Relaxed structures from a DFT study of these cases:
- Sn on Ga's site with added H near the interface of amorphous Al2O3 on amorphous InGaZnO4
- Sn on Ga's site near the interface of amorphous Al2O3 on amorphous InGaZnO4

They can include metastable forms and reference structures, such as a clean host or a free molecule. Learned potentials proposed many of the starting structures, and made any amorphous part.

A periodic cell (Al52Ga19HIn20O158SnZn20), relaxed in r2SCAN:
271
Lattice="11 0 0 0 11 0 0 0 25.6374" pbc="T T T"
Ga 8.33 3.819 0.233
O 7.631 9.496 0.152
O 0.262 9.913 0.233
Zn 7.13 0.307 0.343
In 2.607 3.924 0.53
Zn 3.54 0.436 0.672
O 5.715 7.248 0.67
O 8.976 5.379 1.03
O 5.751 3.303 1.097
Ga 5.69 5.367 1.064
In 3.576 7.56 1.109
O 1.378 7.711 1.118
In 9.411 9.038 1.095
In 10.978 6.118 1.156
O 3.836 5.427 1.281
H 7.402 1.25 1.595
O 9.069 2.754 1.588
Zn 10.977 2.873 1.641
O 0.325 0.945 1.748
O 3.15 2.112 1.673
O 3.312 9.776 1.676
Zn 1.436 9.614 1.848
O 0.973 4.428 2.147
Sn 5.91 1.895 2.428
O 9.654 7.469 2.546
O 8.806 10.416 2.616
O 5.624 10.988 2.789
O 6.407 5.525 2.852
Zn 8.457 5.75 2.927
Ga 10.352 0.227 3.141
O 4.307 7.648 3.141
Ga 2.861 1.937 3.484
Zn 8.894 2.804 3.529
O 0.406 9.659 3.511
O 1.068 6.649 3.68
In 4.181 9.773 3.694
O 7.213 2.013 3.933
O 4.639 2.611 3.877
Zn 5.024 4.618 3.968
Ga 1.349 4.809 3.959
Ga 10.742 7.901 3.982
O 9.358 4.515 4.235
O 2.833 0.326 4.323
O 1.612 2.95 4.322
Zn 2.884 7.025 4.306
In 7.308 10.717 4.255
In 6.028 7.233 4.381
O 10.123 1.416 4.521
O 3.226 5.095 4.535
O 5.928 9.242 4.815
O 7.934 6.842 5.068
Zn 1.507 10.095 5.105
O 2.874 8.735 5.191
Ga 5.761 2.368 5.517
O 6.205 4.182 5.526
O 8.777 9.997 5.571
Zn 0.161 2.882 5.677
O 10.67 8.057 5.776
O 0.876 4.865 5.893
O 6.609 0.838 6.009
In 8.316 4.93 5.978
O 4.978 6.701 6.163
In 2.817 4.023 6.392
In 9.748 0.518 6.542
O 4.165 2.304 6.575
In 8.692 8.174 6.662
Zn 0.319 6.486 6.763
O 0.786 10.709 6.786
Zn 2.77 0.887 7.044
O 9.721 2.616 7.036
In 3.903 8.248 6.966
O 1.514 2.486 7.176
O 4.13 10.349 7.331
Zn 5.659 5.329 7.408
O 9.441 6.233 7.418
O 1.738 7.644 7.651
In 6.351 10.76 7.717
O 7.433 4.402 7.808
O 7.047 8.756 7.857
Ga 0.803 9.254 7.945
O 3.992 4.463 8.058
O 8.427 0.387 8.206
In 8.073 2.526 8.539
Ga 4.395 2.671 8.565
O 10.097 8.988 8.632
O 6.063 1.853 8.662
In 0.247 3.025 8.795
O 3.314 1.138 9.106
Zn 8.541 5.482 9.052
O 4.194 8.289 9.078
Ga 3.856 10.185 9.244
O 5.931 6.067 9.291
O 1.941 9.732 9.384
O 10.929 1.097 9.54
Zn 2.25 7.56 9.601
O 9.441 3.779 9.66
In 6.302 8.102 9.696
O 5.674 10.37 9.842
O 1.683 3.881 10.013
Zn 1.638 0.513 10.095
In 9.341 10.935 10.07
Ga 9.977 7.876 10.16
O 8.317 7.03 10.253
O 4.535 3.384 10.401
Ga 4.691 5.248 10.354
O 0.482 6.905 10.409
Zn 6.081 1.265 10.566
O 8.035 1.513 10.617
O 3.201 6.372 10.779
Ga 2.872 2.991 11.198
O 9.742 9.345 11.324
In 1.201 5.308 11.612
O 2.171 1.383 11.689
In 9.188 2.85 11.731
O 3.404 9.343 11.809
O 5.434 5.906 12.031
Zn 7.527 6.269 11.991
Ga 4.227 7.486 11.976
O 5.911 8.455 11.969
O 5.203 1.205 12.249
O 10.958 3.665 12.275
O 8.116 4.525 12.405
Zn 5.023 10.306 12.372
O 2.829 4.21 12.55
O 10.107 1.039 12.732
Ga 0.926 1.265 13.019
Ga 9.805 8.937 13.131
O 8.319 7.735 13.242
Ga 2.299 9.119 13.301
Zn 4.349 4.873 13.435
O 0.556 8.28 13.415
O 3.255 7.357 13.505
Ga 5.933 2.022 13.682
O 0.592 5.614 13.655
O 7.788 2.174 13.767
Ga 6.707 8.432 13.775
O 1.54 10.753 13.881
O 5.871 3.825 14.024
Al 0.063 3.995 14.063
Al 7.747 4.051 14.062
O 6.273 10.189 14.055
O 0.964 2.493 14.342
O 9.501 9.934 14.625
Al 0.661 6.995 14.652
In 9.321 1.063 14.777
O 9.438 3.807 14.844
O 7.468 5.582 15.033
O 3.14 9.254 15.088
O 5.741 7.612 15.219
O 4.133 5.707 15.334
Al 3.659 7.526 15.315
O 5.322 1.446 15.372
O 10.227 7.253 15.628
Al 1.964 10.458 15.614
O 1.99 6.796 15.748
Al 6.198 10.932 15.658
O 3.079 3.412 15.813
Al 5.83 5.702 15.822
Al 8.659 6.501 16.025
Al 1.417 2.53 16.077
O 0.678 4.274 16.084
Al 2.467 5.064 16.071
Al 9.847 8.989 16.114
O 7.834 0.321 16.218
O 2.258 1.008 16.3
Al 4.605 2.77 16.393
O 8.189 8.245 16.352
O 0.503 9.683 16.353
O 10.535 1.88 16.484
Al 9.817 3.583 16.66
O 5.747 4.112 16.77
O 5.545 9.76 16.787
Al 6.518 8.224 16.927
O 8.073 2.826 17.236
O 8.928 5.162 17.186
O 3.972 7.685 17.284
O 6.639 6.399 17.369
Al 7.279 4.343 17.618
O 2.753 10.191 17.711
Al 7.896 1.169 17.765
O 2.541 5.229 17.843
Al 4.207 9.33 17.843
O 4.3 1.955 17.915
Al 2.646 1.074 18.135
O 1.548 2.597 18.051
Al 1.013 9.614 18.061
Al 2.737 6.899 18.314
O 10.324 3.534 18.486
O 1.38 7.979 18.547
O 10.173 9.117 18.488
O 6.483 0.552 18.638
Al 10.883 1.806 18.614
Al 1.156 4.33 18.602
O 9.318 0.832 18.748
O 6.749 8.52 18.707
O 0.867 0.226 18.82
O 0.122 5.779 18.838
Al 7.207 6.807 19.14
Al 9.467 5.075 19.183
Al 10.7 7.463 19.238
O 7.474 4.766 19.328
O 8.947 6.861 19.317
Al 5.117 1.538 19.457
O 4.56 9.372 19.63
Al 9.477 10.312 19.628
Al 6.384 9.992 19.78
O 3.34 0.922 19.883
O 3.457 6.779 19.933
O 1.873 4.283 20.315
O 5.947 6.415 20.34
O 0.437 1.939 20.434
O 5.984 2.832 20.43
O 7.995 10.196 20.5
Al 0.965 0.226 20.705
Al 4.845 7.793 20.737
Al 6.152 4.65 20.765
O 2.068 9.794 20.839
O 5.571 0.38 20.872
O 9.803 4.743 20.912
Al 3.757 10.504 20.937
Al 2.946 5.51 21.036
O 0.12 7.511 20.965
O 10.446 10.373 21.058
Al 1.292 3.039 21.439
O 6.203 8.8 21.459
O 4.368 4.601 21.614
Al 6.604 1.693 21.792
Al 0.07 5.828 21.789
Al 1.667 8.207 21.753
O 3.615 8.286 22.002
O 1.833 6.323 22.141
Al 7.588 9.643 22.129
O 8.277 2.395 22.181
O 7.185 4.893 22.281
Al 8.885 4.278 22.356
O 0.978 0.484 22.529
O 2.669 2.465 22.469
O 0.478 4.031 22.618
O 3.853 10.967 22.753
Al 4.11 3.387 22.876
Al 10.6 10.253 22.853
O 6.978 0.129 22.999
O 9.768 5.995 23.035
O 9.06 9.111 22.979
O 5.579 2.416 23.083
Al 2.445 0.875 23.301
O 0.76 8.871 23.262
O 5.016 6.485 23.599
Al 4.132 7.951 23.636
Al 6.569 5.806 23.678
Al 5.336 10.869 23.72
Al 8.775 1.825 23.785
Al 9.275 7.498 23.754
O 9.378 3.605 24.144
O 9.986 0.57 24.173
O 7.571 7.204 24.166
O 5.353 9.169 24.249
Al 0.168 3.941 24.314
O 4.032 3.493 24.643
O 2.83 8.101 24.778
Al 5.714 2.726 24.944
O 2.144 0.53 24.967
O 7.513 2.121 24.998
Al 1.037 8.404 25.004
O 6.689 4.669 25.07
O 5.233 0.836 25.244
O 1.041 5.15 25.207
O 10.266 7.667 25.219
Al 6.557 8.257 25.183
O 0.598 2.57 25.342
Al 0.427 0.737 25.51

A periodic cell (Al52Ga19HIn20O158SnZn20), relaxed in r2SCAN:
271
Lattice="11 0 0 0 11 0 0 0 25.6374" pbc="T T T"
O 0.243 9.881 0.147
O 7.6 9.476 0.198
Ga 8.447 3.709 0.46
In 2.679 4.019 0.471
Zn 6.889 0.211 0.565
Zn 3.518 0.651 0.678
O 5.718 7.249 0.693
O 5.234 3.237 1.048
O 9.041 5.337 1.147
Ga 5.642 5.364 1.059
In 3.578 7.628 1.085
O 1.391 7.774 1.142
In 9.431 9.06 1.05
In 0.014 6.132 1.217
O 3.798 5.526 1.291
O 9.459 2.577 1.608
Zn 0.384 2.761 1.644
O 3.393 9.899 1.612
O 0.526 0.78 1.708
O 2.819 2.229 1.671
Zn 1.478 9.764 1.777
H 7.43 3.616 1.947
O 1 4.485 2.238
O 6.021 0.423 2.328
Sn 6.236 2.399 2.5
O 8.884 10.536 2.513
O 9.669 7.549 2.562
O 6.346 5.55 2.874
Zn 8.472 5.829 2.983
Ga 10.446 0.265 3.095
O 4.296 7.739 3.102
Ga 2.964 2.067 3.477
Zn 9.189 2.863 3.492
O 0.493 9.709 3.528
In 4.289 9.896 3.526
O 1.075 6.724 3.732
O 4.749 2.701 3.877
O 7.503 2.061 3.999
Ga 1.381 4.887 4.015
Ga 10.771 8.001 3.985
Zn 4.997 4.753 4.094
In 7.458 10.898 4.14
O 2.998 0.408 4.212
O 9.404 4.583 4.267
Zn 2.874 7.167 4.275
In 6.05 7.329 4.279
O 6.09 9.383 4.361
O 10.322 1.423 4.52
O 1.776 3.04 4.455
O 3.232 5.248 4.639
O 7.936 6.869 5.007
Zn 1.654 10.232 5.05
O 3.004 8.864 5.165
O 8.79 10.078 5.542
Ga 5.694 2.404 5.601
O 6.202 4.195 5.574
Zn 0.207 2.932 5.71
O 10.663 8.128 5.792
O 6.447 0.797 5.892
O 0.86 4.911 5.932
In 8.322 4.953 5.976
O 5.11 6.838 6.142
In 2.795 4.078 6.442
In 9.825 0.551 6.524
O 4.116 2.345 6.622
In 8.676 8.224 6.604
Zn 0.292 6.541 6.754
O 0.874 10.752 6.758
O 9.727 2.642 7.018
In 3.899 8.28 6.969
Zn 2.742 0.921 7.143
O 1.51 2.537 7.242
Zn 5.687 5.405 7.397
O 9.414 6.297 7.404
O 4.143 10.385 7.351
O 1.761 7.673 7.626
In 6.359 10.812 7.682
O 7.452 4.435 7.812
O 7.048 8.804 7.811
Ga 0.829 9.286 7.909
O 8.434 0.426 8.147
O 4.03 4.525 8.071
In 8.099 2.559 8.53
O 6.079 1.885 8.631
Ga 4.408 2.716 8.592
O 10.13 9.05 8.636
In 0.25 3.059 8.844
Zn 8.545 5.525 9.048
O 3.338 1.166 9.148
O 4.21 8.31 9.079
O 5.958 6.109 9.286
Ga 3.881 10.205 9.256
O 1.958 9.754 9.368
O 10.946 1.103 9.519
Zn 2.256 7.591 9.597
O 9.446 3.815 9.666
In 6.327 8.146 9.678
O 5.711 10.39 9.823
O 1.712 3.906 10.028
In 9.352 10.93 10.009
Zn 1.643 0.515 10.119
O 8.332 7.076 10.243
Ga 10.001 7.909 10.153
Ga 4.702 5.283 10.331
O 4.552 3.414 10.409
O 0.494 6.918 10.39
Zn 6.112 1.268 10.553
O 8.062 1.518 10.586
O 3.209 6.396 10.77
Ga 2.89 3.005 11.216
O 9.762 9.374 11.317
In 1.213 5.326 11.62
O 2.174 1.399 11.701
In 9.188 2.845 11.745
O 3.405 9.362 11.809
O 5.446 5.925 12.016
Zn 7.538 6.284 11.98
Ga 4.24 7.505 11.967
O 5.915 8.479 11.96
O 5.217 1.219 12.231
O 10.962 3.672 12.267
O 8.123 4.537 12.396
Zn 5.022 10.322 12.386
O 2.84 4.229 12.56
O 10.114 1.05 12.748
Ga 0.933 1.265 13.036
Ga 9.808 8.951 13.123
O 8.32 7.751 13.225
Ga 2.302 9.12 13.305
Zn 4.365 4.899 13.428
O 0.557 8.28 13.413
O 3.266 7.36 13.496
Ga 5.934 2.033 13.676
O 7.791 2.18 13.748
O 0.587 5.617 13.654
Ga 6.708 8.437 13.772
O 1.543 10.752 13.892
O 5.878 3.836 14.014
Al 0.064 3.995 14.059
Al 7.751 4.062 14.054
O 6.264 10.193 14.055
O 0.981 2.506 14.343
O 9.501 9.934 14.624
Al 0.655 6.996 14.654
In 9.314 1.063 14.781
O 9.438 3.802 14.84
O 7.473 5.589 15.027
O 3.141 9.247 15.088
O 5.742 7.614 15.215
O 4.136 5.705 15.335
Al 3.662 7.52 15.313
O 5.319 1.451 15.363
O 10.223 7.247 15.631
Al 1.968 10.449 15.63
O 1.99 6.79 15.742
Al 6.187 10.932 15.659
O 3.078 3.41 15.823
Al 5.835 5.7 15.821
Al 8.655 6.496 16.039
Al 1.416 2.525 16.082
O 0.672 4.269 16.093
Al 2.463 5.059 16.075
Al 9.844 8.984 16.111
O 7.826 0.316 16.213
O 2.263 1.005 16.303
Al 4.605 2.768 16.397
O 8.187 8.245 16.352
O 0.5 9.673 16.356
O 10.534 1.87 16.476
Al 9.818 3.574 16.663
O 5.752 4.108 16.763
O 5.538 9.756 16.787
Al 6.518 8.224 16.929
O 8.072 2.808 17.237
O 8.922 5.146 17.186
O 3.969 7.674 17.284
O 6.642 6.398 17.366
Al 7.28 4.324 17.62
O 2.746 10.175 17.699
Al 7.895 1.151 17.767
O 2.527 5.217 17.849
Al 4.202 9.318 17.845
O 4.31 1.952 17.919
Al 2.65 1.065 18.137
O 1.541 2.581 18.059
Al 1.005 9.596 18.065
Al 2.733 6.887 18.315
O 10.314 3.511 18.492
O 1.371 7.959 18.549
O 10.167 9.095 18.492
O 6.484 0.533 18.64
Al 10.88 1.784 18.627
Al 1.142 4.314 18.608
O 9.316 0.804 18.747
O 6.748 8.512 18.71
O 0.866 0.203 18.828
O 0.104 5.756 18.845
Al 7.201 6.796 19.142
Al 9.453 5.051 19.205
Al 10.692 7.44 19.245
O 7.467 4.749 19.329
O 8.939 6.843 19.326
Al 5.13 1.525 19.463
O 4.553 9.351 19.631
Al 9.466 10.285 19.634
Al 6.379 9.976 19.793
O 3.353 0.902 19.867
O 3.45 6.755 19.93
O 1.832 4.26 20.331
O 5.952 6.401 20.349
O 0.415 1.903 20.442
O 6.008 2.808 20.452
O 7.989 10.181 20.517
Al 0.947 0.189 20.718
Al 4.838 7.768 20.74
Al 6.163 4.636 20.786
O 2.07 9.767 20.846
O 5.573 0.365 20.876
O 9.77 4.705 20.933
Al 3.754 10.492 20.925
Al 2.929 5.483 21.028
O 0.114 7.469 20.972
O 10.436 10.325 21.064
Al 1.252 3.007 21.455
O 6.188 8.789 21.462
O 4.366 4.578 21.572
Al 6.61 1.666 21.822
Al 0.052 5.784 21.8
Al 1.661 8.169 21.761
O 3.606 8.218 22.009
Al 7.577 9.621 22.144
O 1.817 6.27 22.152
O 8.26 2.362 22.3
O 7.182 4.855 22.322
O 2.665 2.416 22.414
Al 8.886 4.221 22.413
O 0.957 0.448 22.541
O 0.409 3.965 22.648
O 3.85 10.929 22.73
Al 4.108 3.348 22.809
Al 10.576 10.216 22.865
O 6.968 0.11 23.019
O 9.037 9.059 22.998
O 5.595 2.417 23.1
O 9.766 5.934 23.066
Al 2.444 0.84 23.283
O 0.743 8.827 23.251
O 5.031 6.432 23.641
Al 4.142 7.895 23.636
Al 5.317 10.825 23.722
Al 6.573 5.722 23.757
Al 9.273 7.442 23.776
Al 8.687 1.763 23.931
O 9.95 0.527 24.18
O 7.582 7.133 24.22
O 5.36 9.123 24.242
O 9.321 3.547 24.271
Al 0.125 3.893 24.357
O 3.972 3.525 24.541
O 2.822 8.066 24.758
O 2.159 0.473 24.941
Al 5.636 2.719 24.969
Al 1.032 8.377 24.995
O 5.161 0.831 25.192
O 6.655 4.585 25.167
O 1.005 5.111 25.248
O 10.274 7.614 25.231
Al 6.567 8.224 25.189
O 7.471 2.006 25.276
O 0.626 2.501 25.286
Al 0.429 0.696 25.44

A periodic cell (Al52Ga19HIn20O158SnZn20, charge +2), relaxed in r2SCAN:
271
Lattice="11 0 0 0 11 0 0 0 25.6374" pbc="T T T"
Ga 8.268 3.738 0.143
O 7.572 9.4 0.183
O 0.285 9.876 0.229
In 2.535 3.887 0.448
Zn 6.921 0.152 0.531
Zn 3.538 0.348 0.615
O 5.704 7.153 0.675
O 8.991 5.207 1.034
In 9.403 8.981 1.011
O 5.869 3.245 1.08
Ga 5.671 5.287 1.05
In 3.556 7.439 1.065
O 1.371 7.637 1.112
In 10.949 6.069 1.154
O 3.816 5.306 1.274
O 9.049 2.579 1.451
O 3.312 9.695 1.599
Zn 10.925 2.838 1.738
O 0.429 0.942 1.755
O 3.372 2.05 1.796
Zn 1.436 9.525 1.829
H 8.398 2.201 2.087
O 0.977 4.361 2.17
O 5.751 0.046 2.265
O 8.813 10.482 2.411
Sn 5.494 1.987 2.48
O 9.614 7.412 2.505
O 6.362 5.462 2.87
Zn 8.416 5.592 2.878
Ga 10.382 0.175 3.049
O 4.273 7.578 3.098
O 7.333 1.864 3.353
O 0.386 9.607 3.476
In 4.19 9.739 3.516
Ga 2.705 1.916 3.552
O 1.034 6.616 3.683
Ga 10.69 7.86 3.945
Ga 1.328 4.786 3.982
In 7.359 10.773 4.029
O 4.51 2.596 4.082
Zn 5.009 4.661 4.11
O 2.824 0.235 4.168
O 9.276 4.478 4.246
Zn 2.853 7.011 4.294
In 6.042 7.258 4.279
Zn 8.691 2.671 4.407
O 1.503 2.927 4.435
O 10.148 1.282 4.469
O 5.969 9.317 4.482
O 3.185 5.082 4.614
O 7.907 6.877 5.058
O 2.932 8.733 5.136
Zn 1.529 10.042 5.066
O 6.248 4.049 5.516
O 8.667 10.014 5.495
Ga 5.515 2.371 5.742
O 10.65 8.125 5.738
O 6.533 0.887 5.783
Zn 0.058 3.049 5.871
O 0.823 4.934 5.916
In 8.288 5.011 6.02
O 5.043 6.753 6.122
In 9.769 0.478 6.426
O 9.235 2.67 6.495
In 2.703 4.106 6.528
In 8.664 8.209 6.615
O 3.927 2.307 6.691
Zn 0.3 6.58 6.774
O 0.844 10.754 6.757
In 3.921 8.294 6.932
Zn 2.542 0.944 7.235
O 4.156 10.407 7.278
O 1.295 2.618 7.364
O 9.435 6.306 7.413
Zn 5.653 5.476 7.495
O 1.753 7.698 7.622
In 6.38 10.812 7.575
O 7.387 4.522 7.849
O 7.045 8.814 7.813
Ga 0.831 9.303 7.958
O 8.486 0.461 8.088
O 4.024 4.512 8.066
In 8.069 2.586 8.411
O 6.058 1.89 8.507
Ga 4.378 2.723 8.637
O 10.124 9.059 8.638
O 4.216 8.341 9.038
Zn 8.562 5.54 9.065
O 3.306 1.169 9.161
In 0.373 3.066 9.228
Ga 3.913 10.241 9.177
O 5.94 6.163 9.351
O 1.99 9.765 9.365
O 9.448 3.765 9.528
O 0.015 1.065 9.608
Zn 2.314 7.607 9.586
In 6.328 8.199 9.706
O 5.73 10.43 9.744
In 9.364 10.924 9.968
O 1.942 3.954 10.102
O 8.367 7.083 10.247
Ga 10.037 7.908 10.172
Zn 1.694 0.422 10.281
O 4.656 3.416 10.434
Ga 4.766 5.297 10.448
O 0.547 6.928 10.372
Zn 6.123 1.255 10.513
O 8.057 1.509 10.514
O 3.26 6.435 10.799
Ga 3.038 2.986 11.336
O 9.804 9.394 11.309
In 1.362 5.403 11.648
O 2.207 1.428 11.776
In 9.114 2.796 11.763
O 3.379 9.396 11.85
O 5.909 8.546 11.938
Zn 7.575 6.309 12.001
Ga 4.259 7.56 12.005
O 10.938 3.716 12.063
O 5.489 5.979 12.087
O 5.213 1.26 12.201
O 8.138 4.543 12.379
Zn 4.972 10.371 12.441
O 2.929 4.261 12.61
O 10.138 1.116 12.782
Ga 0.955 1.281 13.113
Ga 9.818 8.951 13.115
O 8.31 7.782 13.2
Ga 2.279 9.117 13.34
O 0.555 8.25 13.409
Zn 4.41 4.967 13.513
O 3.266 7.353 13.508
O 0.608 5.586 13.644
Ga 5.944 2.051 13.667
O 7.809 2.195 13.717
Al 10.98 3.984 13.839
Ga 6.709 8.471 13.775
O 1.506 10.749 13.932
O 5.905 3.846 14.008
O 6.244 10.226 14.049
Al 7.757 4.094 14.053
O 1.004 2.643 14.31
O 9.501 9.936 14.604
Al 0.644 6.965 14.66
In 9.295 1.054 14.8
O 9.473 3.86 14.797
O 7.471 5.614 15.02
O 3.131 9.253 15.091
O 5.747 7.647 15.211
O 5.318 1.474 15.347
Al 3.661 7.533 15.335
O 4.156 5.73 15.375
O 10.207 7.236 15.614
O 1.987 6.78 15.736
Al 1.965 10.447 15.675
Al 6.168 10.951 15.664
O 3.076 3.429 15.825
Al 5.854 5.725 15.855
Al 1.398 2.554 16.083
Al 2.484 5.072 16.116
Al 8.639 6.503 16.064
Al 9.842 8.98 16.088
O 7.814 0.299 16.21
O 2.248 1.03 16.28
O 10.536 1.884 16.389
Al 4.6 2.781 16.398
O 0.7 4.279 16.364
O 8.192 8.265 16.351
O 0.484 9.665 16.369
Al 9.854 3.586 16.649
O 5.76 4.116 16.767
O 5.526 9.778 16.793
Al 6.524 8.257 16.932
O 8.08 2.781 17.186
O 8.912 5.129 17.178
O 3.966 7.694 17.288
O 6.66 6.432 17.358
Al 7.296 4.277 17.615
O 2.725 10.184 17.669
Al 7.902 1.141 17.763
Al 4.19 9.336 17.848
O 4.298 1.938 17.903
O 2.599 5.234 17.879
Al 2.635 1.067 18.13
O 1.528 2.545 18.091
Al 0.984 9.584 18.082
Al 2.754 6.899 18.342
O 10.277 3.482 18.502
Al 1.124 4.329 18.477
O 10.172 9.079 18.519
O 6.485 0.539 18.645
O 1.383 7.957 18.57
O 9.326 0.799 18.739
Al 10.886 1.791 18.697
O 6.753 8.524 18.714
O 0.093 5.755 18.812
O 0.855 0.188 18.851
Al 7.204 6.8 19.132
Al 9.457 5.038 19.191
O 7.458 4.729 19.314
O 8.935 6.827 19.332
Al 10.691 7.427 19.25
Al 5.107 1.513 19.446
O 4.555 9.356 19.632
Al 9.477 10.283 19.636
Al 6.384 9.983 19.784
O 3.352 0.883 19.867
O 3.462 6.769 19.956
O 1.825 4.273 20.289
O 5.954 6.399 20.34
O 5.969 2.808 20.418
O 0.415 1.886 20.484
O 7.993 10.179 20.508
Al 0.953 0.174 20.731
Al 6.148 4.625 20.738
Al 4.846 7.771 20.741
O 2.063 9.751 20.846
O 5.576 0.357 20.886
O 9.789 4.689 20.917
Al 3.745 10.469 20.933
Al 2.93 5.466 21.011
O 0.113 7.448 20.98
O 10.432 10.326 21.08
Al 1.287 3.025 21.419
O 6.195 8.785 21.481
O 4.363 4.575 21.609
Al 1.667 8.147 21.747
Al 6.588 1.673 21.758
Al 0.071 5.757 21.791
O 3.613 8.252 22.006
Al 7.605 9.604 22.125
O 8.252 2.318 22.196
O 1.837 6.267 22.151
Al 8.873 4.165 22.34
O 7.186 4.83 22.255
O 2.668 2.434 22.446
O 0.983 0.413 22.559
O 0.452 3.96 22.632
O 3.856 10.93 22.752
Al 4.109 3.353 22.86
Al 10.607 10.19 22.866
O 7.029 0.102 23.029
O 9.059 9.046 22.991
O 5.587 2.385 23.078
O 9.787 5.896 23.074
Al 2.454 0.852 23.288
O 0.758 8.804 23.264
Al 6.57 5.742 23.64
O 5.025 6.444 23.633
Al 4.126 7.903 23.625
Al 9.278 7.421 23.732
Al 5.354 10.807 23.69
Al 8.649 1.621 23.794
O 9.981 0.498 24.195
O 9.31 3.483 24.154
O 7.58 7.119 24.17
Al 0.087 3.908 24.314
O 5.343 9.116 24.255
O 4.015 3.413 24.649
O 2.824 8.031 24.774
Al 5.696 2.631 24.923
O 2.143 0.579 24.971
O 6.669 4.581 25.021
Al 1.035 8.338 24.988
O 7.463 1.923 25.116
O 5.185 0.784 25.207
O 0.987 5.128 25.195
O 10.26 7.608 25.212
Al 6.533 8.158 25.161
O 0.573 2.582 25.405
Al 0.422 0.722 25.497
